Simulation summary

F-doped silicon oxide (SiOF) with 7 at.% F (amorphous Si₃₆F₈O₆₈ model), reaction Si-F + HBr → Si-Br + HF of one molecule with one Si-F bond, at one 1.57 Å bond picked as typical, with the attacked Si bonded to 1 F and 3 O, and the leaving F to 1 Si by PBE0-D3(BJ) on r2SCAN+rVV10 geometries (remark: barely checked against measurements; the glass is a bond-switching model; probably about 0.2 eV too low, to judge by coupled cluster on molecules) => barrier height ΔE‡ relative to the infinitely separated molecule and glass 1.71 eV, ETS − E(lowest state of the molecule beside the bond) 2.10 eV
pristine Ru(0001), reaction C3H8ClSi* + H2 → SiMe3Cl + H* at a full inhibitor layer of chlorotrimethylsilane (bound by SiMe3Cl → SiC3H8Cl* + ½ H2; 1.9 per nm²), 1.57 nm² cell by optB88-vdW//r2SCAN+rVV10 (remark: r2SCAN+rVV10 missed its lab check on layers' densities and losses; a barrierless path may exist; a higher saddle may lie on the way; some of the layer's molecules broke further as it was packed; the reference surface relaxed to a lower form; the surface rearranged as it relaxed) => TS energy relative to separated reactants 0.36 eV